[DFT (PBEsol)] Ta3B4 (Immm) (remark: not checked against measurements): ballistic conductance per unit area across the (001) plane = 0.628 ×10¹⁵ S/m², ballistic conductance per unit area across the (100) plane = 0.820 ×10¹⁵ S/m², ballistic conductance per unit area across the (010) plane = 0.734 ×10¹⁵ S/m², ballistic conductance per unit area across the (110) plane = 0.736 ×10¹⁵ S/m², ballistic conductance per unit area across the (101) plane = 0.813 ×10¹⁵ S/m², ballistic conductance per unit area across the (011) plane = 0.730 ×10¹⁵ S/m²
[DFT (PBEsol)] isolated Ti adatom on Ir(111) under 3% biaxial compressive strain (remark: not checked against measurements): E_a for hopping along the fast-diffusion direction = 0.340 eV
[rev-vdW-DF2] Hdmap adsorbed on Al/Cu-terminated θ-CuAl2(101), Hdmap: 1-dimethylamino-2-propanol: adsorption-induced change in zero-point energy = 0.03 eV, net charge of the adsorbed species by Bader analysis = -0.25 e, adsorption-induced work function shift Δφ for a surface area of 1.41 nm² per adsorbate = -1.32 eV, largest harmonic frequency of the adsorbed species = 3040 1/cm
[optB88-vdW//rev-vdW-DF2] reaction between adsorbed Al(CH3CH(CH2)CH3)2 and adsorbed Ti(CH3)Cl3 yielding Al(CH3CH(CH2)CH3)2Cl and Ti(CH3)Cl2 adsorbates on aluminum-terminated Al3Ti(110) (remark: the same calculation in rev-vdW-DF2 missed its lab check; only an estimate, as no saddle converged): activation energy E_a (reference: reactants adsorbed separately) = 0.50 eV
[HSE06 on r2SCAN geometries] amorphous In-Ga oxide (In:Ga = 3:1), O atom (bonded to 3 In; 3.55 Å from the defect) at an O vacancy (charge 0; the missing O was bonded to 4 In; nearest metals In at 1.7 Å, In at 2.2 Å, In at 2.4 Å, In at 2.8 Å and In at 3.3 Å) (remark: such values missed their lab check; a learned potential made the glass; it may ionize in a larger cell): ¹⁷O quadrupolar coupling constant C_Q = 6.82 MHz
[HSE06-D3(BJ)//r2SCAN+rVV10] otherwise pristine GaP(110) surface, reaction H* + H* → H2(g) (recombinative desorption) at two top atoms that face each other across a trough (Ga-H and P-H), 1.25 nm² surface cell (remark: r2SCAN+rVV10 missed its lab check on barriers): energy barrier = 0.85 eV
[r2SCAN+rVV10] Hf2Si2O5N2 glass, one Ar atom, at rest in the lowest-energy site of one cell, centered 2.4 Å from the nearest atom of the pristine glass, shortest contact Ar–O 2.75 Å (remark: a learned potential made the glass; the energy may include a settling of the glass): q_Bader(Ar) = -0.01 e, maximum atomic displacement of the glass = 0.36 Å, glass strain energy = 0.18 eV
[r2SCAN+rVV10 with HSE06 band edges] rhombohedral Bi2Se3, Ta interstitial defect, under the most favourable growth conditions for the dopant, Δμ_Ta = -1.35 eV relative to the elemental phase (remark: a lower state may be missing; not checked against measurements): ΔE_f(q = +4) with the Fermi energy at the VBM = -0.26 eV, ΔE_f(q = +3) with the Fermi energy at the VBM = 0.40 eV